Computed values

According to DFT-HSE06, Zn$_{15}$GeTe$_{16}$ [#217] has a calculated fundamental gap including spin–orbit effects of 1.55 eV.
According to DFT-r2SCAN, the (10-11) face of WTaHf$_{3}$Si$_{3}$N [#162] has a specific surface energy of 2.4 J/m2.
At the DFT-r2SCAN level, Dy2Ir3Ga9 [Cmcm] shows a shear modulus G of 78 GPa and a Young's modulus (Y) of 199 GPa.
At the r2SCAN+U level, potassium nickel(IV) periodate (KNiIO$_{6}$) [#149] shows a total magnetic moment per atom of 0.0 Bohr magnetons per atom.
According to r2SCANh, sodium bismuth sulfide (NaBiS$_{2}$) [#92] has a total magnetic moment per atom of 0.0 Bohr magnetons per atom.
According to r2SCAN+rVV10, TiScSb [#194] has a B$_{0}$ of 84 GPa.
According to G₀W₀@r2SCAN, Zn3GaS4Cl [I-4] has a calculated E$_{g}$ (G0W0) of 3.79 eV.
At the DFT-r2SCAN level, Zr$_{11}$Y$_{2}$C$_{12}$ [#147] (remark: the magnetic order is undecided) shows a total magnetic moment per atom of 0.0 Bohr magnetons per atom.
At the DFT-r2SCAN level, HgMg$_{6}$H$_{12}$ [#148] shows a formation enthalpy of -0.2 eV per atom.
According to DFT-r2SCAN, PtIrKSiAs [#44] has a ρ of 8.12 g/cm^3, an energy above the convex hull of competing phases of 144 meV atom⁻¹, an atomization energy per atom of 4.77 eV per atom and a N(E$_{F}$) of 0.28 per eV per atom.
According to DFT-r2SCAN, the (10-1) face of monoclinic Ta$_{6}$S has an electron work function of 3.8 eV.
According to r2SCAN+U, Be$_{4}$CuO$_{5}$ [#131] has an atomic volume of 8 Å3/atom.
According to DFT-r2SCAN, the (110) face of Co$_{2}$MnTa [#225] has an electron work function of 4.7 eV.
According to a learned potential, on a structure that the potential relaxed and DFT didn't, Ga$_{6}$BeGdNa$_{7}$Ge$_{5}$H$_{8}$B$_{2}$O$_{24}$ [#1] has a volume of the MLFF-optimized structure without DFT optimization of 13.69 Å3/atom, an E$_{f}$ (MLIP energy and geometry, not DFT-relaxed) of -1.848 eV per atom and a ML-potential decomposition energy (negative if stable, structure relaxed by the potential and not by DFT) of 129 meV atom⁻¹.
At the DFT-r2SCAN level, Zr$_{2}$Sc$_{2}$GeS$_{8}$ [#12] shows a ρ of 3.37 g/cm^3, an energy above the convex hull of competing phases of 44 meV atom⁻¹ and an atomization energy per atom of 5.29 eV per atom.
At the DFT-r2SCAN level, He$_{\mathrm{i}}$ in YLu$_{2}$SiC [#63] shows a difference in total cell magnetic moment (with minus without one interstitial He atom) of -0.32 μB.